First-principles data

Crystal & Space group & Case & Functional & Remark & Result \\
\hline
Ru adatom on a freestanding 2H-MoS$_2$ monolayer & - & - & HSE06 & not checked against measurements & binding energy of the free neutral atom to the sheet (positive if bound) 1.93 eV \\
dissociative electron capture by gaseous CF$_3$CF$_2$CH$_3$ to form the CH$_3$CF$_2$⁻ anion and neutral CF$_3$ & - & parent molecule: 1,1,1,2,2-pentafluoropropane & PBE0-D3(BJ)//ωB97X-D3(BJ) & not checked against measurements & thermodynamic threshold energy at 0 K 3.37 eV \\
HF attack on Si(OH)$_3$-OH in water with cleavage of the Si-O bond & - & with 2 extra explicit water molecules and 1 M etchant, via an associative route & ωB97M-V/C-PCM//B3LYP-D4 & this method missed its lab check; the change with temperature is unreliable & per-bond log10 TST rate (rate in s⁻¹) for 1 M etchant at T = 80 °C -0.1 \\
gas-phase dissociative electron attachment e⁻ + Ru(EtCp)Et(CO) → Ru(EtCp)Et⁻ + CO & - & - & r²SCAN-D4//ωB97X-D3(BJ) & not checked against measurements & thermodynamic threshold energy at 0 K 2.07 eV \\
CH$_3$CC* → CH$_2$CC* + H* on Ru(10-15) & - & - & RPBE//rev-vdW-DF2 & not checked against measurements & ΔE$_{rxn}$ (species adsorbed separately) -0.07 eV \\
Cl/AlN(10-10) with 8.6 Cl atoms nm⁻² adsorbed on the originally clean surface & - & reaction Cl(g) → Cl(surface), A = 0.93 nm² per surface cell & HSE06//r²SCAN+rVV10 & not checked against measurements; a rebuilt layer, which a real surface needn't reach & integral reaction energy at this coverage, averaged from zero coverage -2.70 eV \\
OH-terminated amorphous Al$_2$O$_3$ (7.2 OH nm⁻²) & - & H2 adsorbed on a full inhibitor layer of (dimethylamino)trimethylsilane (bound by SiMe3(NMe2) + H* → SiC3H9* + C2H7N; 2.7 per nm²), slab cell with a surface area of 1.11 nm² & HSE06-D3(BJ)//r²SCAN+rVV10 & r2SCAN+rVV10 missed its lab check on layers' densities and losses; one patch of a glass that a learned potential made; the slab has a lower form & adsorption energy of the intact molecule, negative when bound -0.14 eV \\
non-crystalline In–Ga–Zn oxide with [In]:[Ga]:[Zn] = 1:1:4 & - & 12 O atoms (those within 4 Å of the defect) at an O vacancy holding one H (charge +1; as H on metal; the missing O was bonded to 1 Ga and 2 Zn; nearest metals Zn at 1.9 Å, Ga at 1.9 Å, Zn at 2.3 Å, Zn at 3.5 Å and In at 3.6 Å) & r2SCAN & not checked against measurements; a learned potential made the glass; without the cell's charged background, about 0.2 eV higher per unit of positive charge & site-averaged initial-state O 1s CLBE shift relative to the same sites without the defect 0.15 eV \\
ZnF2(110) & - & reaction Zn* + 2 F* + 2 SiH4(g) → Zn vacancy + ZnH2(g) + 2 SiH3F(g) at a top Zn atom (originally bonded to 5 F), 1.65 nm² cell & ωB97M-V//r²SCAN+rVV10 & r2SCAN+rVV10 missed its lab check on which materials etch & energy change of the overall reaction per etched atom 2.50 eV \\
the reaction SiClN(C(CH3)(NCH3))(CH3)* → Me-amd* + SiCl* on Si-terminated CoSi2(111) & - & Me-amd: N,N'-dimethylacetamidinate & harmonic transition-state theory on RPBE//rev-vdW-DF2 & - & log₁₀ of the forward rate constant k$_f$ (s⁻¹) at 200 °C -0.7; log₁₀ of the forward rate constant k$_f$ (s⁻¹) at 300 °C 1.7; log₁₀ of the forward rate constant k$_f$ (s⁻¹) at 400 °C 3.3; log10(k$_{rev}$/s⁻¹) at 300 °C, per site at unit coverages 1.5 \\
OH-terminated amorphous SiO$_2$ (4.1 OH nm⁻²) & - & AlCl3 adsorbed on a full inhibitor layer of (dimethylamino)trimethylsilane (bound by SiMe3(NMe2) + H* → SiC3H9* + C2H7N; 2.8 per nm²), slab cell with a surface area of 1.45 nm² & transition-state theory on ωB97M-V//r²SCAN+rVV10 & not checked against measurements; one patch of a glass that a learned potential made; the slab has a lower form; with estimated vibrations & Arrhenius activation energy for molecular desorption (250 °C) 0.84 eV; log10(k$_{des}$/s⁻¹) for molecular desorption at 150 °C 7.5; log10(k$_{des}$/s⁻¹) for molecular desorption at 250 °C 9.5; log10(k$_{des}$/s⁻¹) for molecular desorption at 350 °C 10.7 \\
InGaZnO$_4$ quenched into the amorphous state at 3 K ps⁻¹ & - & O atom (neighbours Ga at 1.82 Å (which has 4 O), Zn at 2.04 Å (4 O), In at 2.15 Å (5 O); 4.0 Å from the defect) at an O vacancy (charge 0; the missing O was bonded to 2 In and 1 Zn; nearest metals Zn at 1.6 Å, In at 1.9 Å, In at 1.9 Å, Ga at 3.3 Å and Zn at 3.6 Å) & LAK ΔSCF on r²SCAN geometries & not checked against measurements; a learned potential made the glass & ΔE$_B$(O 1s) with respect to the pristine-film O average -0.23 eV \\
gas-phase dissociative ionization e⁻ + SiH3(NEt2) → SiH3 + NEt2⁺ (rearranged) + 2 e⁻ & - & - & PBE0-D3(BJ)//ωB97X-D3(BJ) & not checked against measurements & thermodynamic threshold energy at 0 K 8.71 eV \\
aqueous reaction in which water, with the help of ethane-1,2-diamine, splits the Si–O bond of Si(CH$_3$)(OH)$_2$–OSiH$_3$ (a cluster model of a low-dielectric-constant organosilicate) & - & with 3 extra explicit water molecules and 1 M etchant, via an associative route & ωB97M-V/C-PCM//B3LYP-D4 & this method missed its lab check & effective activation Gibbs energy at 25 °C (maximum rise above the lowest preceding minimum, reactants included) 61.2 kJ mol⁻¹; per-bond log10 TST rate (rate in s⁻¹) for 1 M etchant at T = 25 °C 2.1 \\
6-atom Ta cluster on the bare, p(2×2)-reconstructed Si(100) surface with buckled dimers & - & most stable structure located, not reacted with the substrate & PBEsol & the same calculation in r2SCAN+rVV10 missed its lab check; may include a change of the surface itself; an atom lies within the surface; a larger cell may hold a lower, longer shape; rests on an intact structure that is metastable against reacting with the surface; the flat form isn't level & E$_b$/n relative to isolated adatoms (positive = attractive) 0.43 eV; detachment energy of one atom to an isolated adatom 1.07 eV \\
hydroxylated monoclinic HfO$_2$(-111) surface (2.3 terminal OH/nm², 2.3 bridging OH/nm²) & - & C atom (in C9H17HfN2O3; bonded to H, 2 C and Hf; C-C 1.42 to 1.52 Å, C-Hf 2.43 Å; one of 2 alike) of the adsorbed product of the step O-Hf(C5H5)(NMe2)2* + O3 → O-Hf(NMe2)2(C5H5O3)* (earlier: HfCp(NMe2)3 binds at O-H and loses NMe2 as HNMe2), adsorbed at a surface density of 0.76 × 10¹⁴ per cm² & r²SCAN ΔSCF on r²SCAN+rVV10 geometries & not checked against measurements; the product may have lower forms & ΔE$_B$(C 1s) vs. C bonded to H, 2 C and Hf in HfCp(NMe2)3(g) -1.13 eV; initial-state part of the C 1s shift (relative to C bonded to H, 2 C and Hf in gaseous HfCp(NMe2)3) -0.08 eV; final-state (screening) part of the C 1s shift (relative to C bonded to H, 2 C and Hf in gaseous HfCp(NMe2)3) -1.05 eV \\
gaseous La(iPr-fmd)2 & - & name: bis(N,N'-diisopropylformamidinato)lanthanum & r²SCAN-D4//ωB97X-D3(BJ) & not checked against measurements & ionisation energy (vertical) 4.26 eV; adiabatic ionization energy 4.06 eV; adiabatic electron affinity (AEA) 0.05 eV; vertical electron detachment energy of the anion 0.14 eV \\
a free-standing (110) film of 12 cation layers cut from tetragonal (P42/nmc) Hf0.5Zr0.5O2 & - & indexed on a 3.6 × 3.6 × 5.2 Å cell, Hf and Zr in alternate planes, bare & r²SCAN+rVV10 & this method missed its lab check; it may have no barrier to the lower form; only metastable & interlayer relaxation between cation layers 1 and 2 relative to the bulk (numbered from the surface with the higher vacuum level) 7.0 %; interlayer relaxation between cation layers 2 and 3 relative to the bulk (numbered from the surface with the higher vacuum level) 1.7 %; interlayer relaxation between cation layers 3 and 4 relative to the bulk (numbered from the surface with the higher vacuum level) 1.0 %; interlayer relaxation between cation layers 4 and 5 relative to the bulk (numbered from the surface with the higher vacuum level) 0.6 %; interlayer relaxation between cation layers 5 and 6 relative to the bulk (numbered from the surface with the higher vacuum level) 0.3 %; interlayer relaxation between cation layers 6 and 7 relative to the bulk (numbered from the surface with the higher vacuum level) 0.1 % \\
dissociation of adsorbed CH$_3$N into adsorbed CH$_3$ and adsorbed N on the Ru/Si-terminated (110) surface of CsCl-type RuSi & - & - & harmonic transition-state theory on optB88-vdW//rev-vdW-DF2 & the same calculation in rev-vdW-DF2 missed its lab check on barriers & log₁₀ of the forward rate constant k$_f$ (s⁻¹) at 200 °C -6.1; log₁₀ of the forward rate constant k$_f$ (s⁻¹) at 300 °C -2.7; log₁₀ of the forward rate constant k$_f$ (s⁻¹) at 400 °C -0.3; log10(k$_{rev}$/s⁻¹) at 300 °C, per site at unit coverages 2.3 \\
surface reaction Al(C$_2$H$_5$)$_2$Br_ads → Al(C$_2$H$_5$)$_2$_ads + Br_ads on Al$_3$Sc(111), Al/Sc termination & - & - & rev-vdW-DF2 & this method puts whole depositions too far uphill & ΔE$_{rxn}$ (species adsorbed separately) -0.16 eV \\
the gas-phase reaction GaH3(AsH3) → GaH3 + AsH3 & - & - & a collision-limit estimate on ωB97M-V//PBE0-D3(BJ) & not checked against measurements; at the collision or kT/h limit & log10 of the upper-bound first-order rate constant (s⁻¹) in the high-pressure limit at 400 °C 13.1 \\
aqueous cleavage of the Si-Cl bond of Si(OSiH3)3-Cl (a cluster model of SiO2 with leftover Cl) by water & - & direct pathway with no adduct intermediate, in pure water, 3 extra water molecules treated explicitly & ωB97M-V/SMD//B3LYP-D4 & this method missed its lab check & gas-phase electronic contribution to the activation free energy at 25 °C -10.0 kJ mol⁻¹; continuum solvation contribution to the Gibbs energy of activation at 25 °C 0.5 kJ mol⁻¹; zero-point correction to the Gibbs free energy barrier at 25 °C 5.8 kJ mol⁻¹; thermal enthalpy contribution to the Gibbs free energy of activation at 25 °C 0.9 kJ mol⁻¹; −TΔS‡ at 25 °C 49.1 kJ mol⁻¹ \\
hydroxylated m-ZrO$_2$(-111) with 4.5 × 10¹⁴ bridging OH/cm² & - & MoO2Cl2 adsorbed on a full inhibitor layer of butanethiol (bound by BuSH + OH* → C4H9S* + H2O; 3.0 per nm²), in-plane cell area 1.33 nm², pressure of the gas 10 Pa & transition-state theory on ωB97M-V//r²SCAN+rVV10 & not checked against measurements; with estimated vibrations & log10(equilibrium coverage) of the molecularly adsorbed species at 400 °C, as a fraction of sites and with reactions neglected 0.0 \\
cyclo[C(CH$_2$CH$_3$)CH$_2$CH$_2$CH$_2$CH$_2$CH$_2$]* + * → cyclo[C(CH$_2$CH$_3$)CH$_2$CH$_2$CH$_2$CH$_2$CH]* + H* over Mo(321) & - & - & RPBE//rev-vdW-DF2 & - & activation energy (E$_a$) relative to the adsorbed reactant state 0.36 eV \\
bare Cu(111) surface & - & reaction RuO4 → RuO3* + O* at a full inhibitor layer of butylamine (bound by BuNH2 → C4H10N* + ½ H2; 6.1 per nm²), less one molecule per cell,, slab cell with a surface area of 1.48 nm² & r²SCAN+rVV10 & not checked against measurements; from a constrained structure, not a true saddle & TS energy relative to separated reactants -3.10 eV; E$_a$ from the adsorbed state 0.49 eV; change in transition-state energy due to the inhibitor (inhibited − uninhibited, most favorable site on each) -0.29 eV \\
amorphous ternary oxide containing indium and zinc in a mole ratio of 1 to 3 & - & H atom (neighbours Zn at 1.73 Å (which has 4 O), Zn at 2.13 Å (5 O); nearest O at 2.12 and 2.66 Å) with the most spin in its sphere at interstitial H (charge 0; as H on metal; nearest metals Zn at 1.7 Å, Zn at 2.1 Å, Zn at 2.8 Å, Zn at 3.0 Å and Zn at 3.1 Å) & r2SCAN & a learned potential made the glass; the structure isn't a minimum in HSE06; this form is never the stable one in HSE06 & A$_{iso}$(¹H) 877 MHz; weakest principal hyperfine coupling to the hydrogen-1 nucleus 875 MHz; ¹H HFCC (intermediate-magnitude principal component) 877 MHz; ¹H hyperfine interaction along the principal axis of strongest coupling 878 MHz \\
electron-attachment-induced dissociation of gaseous SiH$_2$(py) into SiH(py) and a free H⁻ ion & - & py: pyridine & ωB97M-V//ωB97X-D3(BJ) & not checked against measurements & thermodynamic threshold energy at 0 K 2.28 eV \\
the intermediate in the aqueous cleavage of the Si-O bond of Si(OH)2F-OSi(OH)3 (a cluster model of SiO2) by HO2⁻ (keeping its O-O bond) & - & 3 further explicit waters, etchant at 1 mol/L, associative path; at this point: adduct & B3LYP-D4/C-PCM & - & d(Si–O) for the bond to the leaving group 1.667 Å \\
substitutional N on one Al site 2.9 Å below the Al-terminated NiAl(100) surface & - & optimized geometry has N off its nominal site & BEEF-vdW on rescaled rev-vdW-DF2 geometries & the same calculation in rev-vdW-DF2 missed its lab check on pure metals; the clean slab may be magnetic; run without spin, though it may be magnetic; a host atom moved far off its site; metastable, as a structure with a displaced host atom lies lower & substitution energy E$_{sub}$ with NH$_3$ gas minus 3/2 H$_2$ as the N reservoir and solid Al as the Al reservoir 3.27 eV \\
β-trisilicon tetranitride & #176 & P$_{\mathrm{Si}}$–O$_{\mathrm{N}}$ center, q = -2, N site (3 × Si, 1.73 Å) & r2SCAN & such values missed their lab check; the frozen core may make Si's shifts 10 to 20% too large & Si 2p initial-state CLS (binding-energy scale, perfect-crystal reference) of one atom at a distance of 3.3 Å from the defect centre -1.82 eV \\
dissociation of ZrCl$_2$I⁻ into ZrClI and Cl⁻ in the gas phase & - & - & ωB97M-V//ωB97X-D3(BJ) & not checked against measurements; a ground state's spin is unsure & energy of dissociation at 0 K 3.25 eV \\
cadmium(II) telluride (CdTe) & #216 & full 60° dislocation, Burgers vector 1/2⟨110⟩, line along ⟨110⟩, glide plane (111), core structure: glide set, with a 5/7 ring and a single period, dipole array with cores 22 Å apart & HSE06 on r²SCAN geometries & the same calculation in r2SCAN missed its lab check; depends a little on where the elastic correction puts the line; the structures' cores lie at unlike spacings & average excess core energy per unit length of the Cd and Te cores over the most stable r2SCAN structure 0.040 eV/Å \\